Formula	Space group	Case	Theory	Remark	Result	observed
Cu3Se	I-43d	-	r²SCAN	-	net moment 0.00 μB/atom	-
LiBaSrOsO6	F-43m	(111) surface	r²SCAN	-	surface energy 0.67 J/m2	-
arsenenic acid	P1	-	r²SCAN+D4	-	net moment 0.00 μB/atom	-
β-molybdenum monoboride	Cmcm	-	r²SCAN	-	energy of formation -0.51 eV/atom	MoB (phase not stated): formation enthalpy -0.456 eV/atom
BeAl2O4	Fd-3m	interstitial F	the study of a defect (r²SCAN, against HSE06's band edges)	-	defect's formation energy in mid-gap, under the growth that favours it 4.14 eV; mid-gap cost of interstitial F from its element 1.19 eV	-
Ta3Ru8Sn5	Cmmm	neutral Ru vacancy (VRu), Ru-rich	r²SCAN	-	defect formation energy 0.55 eV	-
praseodymium orthoaluminate	I4/mcm	-	HSE06	4f levels left out	calculated band gap 4.64 eV	-
ordered Hf0.5Ti0.5O2	C2/c	-	r²SCAN	-	depth of the self-trapped hole's level 1.46 eV; hole self-trapping energy 0.44 eV	-
ordered ZrGe0.125Si0.875	Pm	-	GGA-PBEsol	-	shear modulus 97 GPa; Young's modulus 240 GPa	-
HfNi14Al	P4/mmm	(101) surface plane	r²SCAN	-	adsorption energy of H by r2SCAN -0.79 eV; adsorption energy of NH2 by r2SCAN -1.07 eV; adsorption energy of H less that of NH2 by r2SCAN 0.28 eV	-
Hf5TiTe4	Cmmm	-	r²SCAN+D4	-	net moment 0.00 μB/atom	-
filled skutterudite BaIr4As12	-	-	r²SCAN+rVV10	-	shear modulus 63 GPa; Young's modulus 163 GPa	-
LaFe7O12	Im-3	-	r²SCAN+U	-	largest atomic moment 3.92 μB; magnetisation 0.00 T	-
digallium trisulfide	C2/m	(71-2) surface plane	r²SCAN	perhaps lowered by a distortion	surface energy 0.35 J/m2	-
Ta2NiRh2Ir3	P-4m2	(112) surface plane, no spin	r²SCAN	-	surface energy 2.72 J/m2	-
Zn3Sn2Ge5P6	I-43m	-	r²SCAN+rVV10	-	shear modulus 48 GPa; Young's modulus 120 GPa	-
CdSiN2	Pna21	-	r²SCAN	-	bulk modulus 190 GPa	-
CaGe2O5	Pbam	-	r²SCAN+U, scaled to measurement	-	energy of Mn²⁺'s emission from r2SCAN+U 2.32 eV	-
Zr24GeO47	P1	(001) surface plane	r²SCAN	-	surface energy 1.45 J/m2	-
Mo3N5	Cmcm	-	r²SCAN+rVV10	-	net moment 0.00 μB/atom	-
In15CmTe8Se16	Cm	-	r²SCAN+rVV10	-	density 5.17 g/cm³; energy above competing phases 51 meV/atom; cohesive energy 3.30 eV/atom	-
Mg4Ni3O8	Cmmm	-	HSE06	-	volume 9.5 Å³/atom	-
Cu2ZnSiTe2Se2	C2	-	DD-r²SCANH with spin-orbit coupling	-	excess of the least direct gap over the band gap by DD-r2SCANH 0.00 eV	-
Nb12Al5SiC6	P-62m	-	r²SCAN	-	energy of formation -0.59 eV/atom	-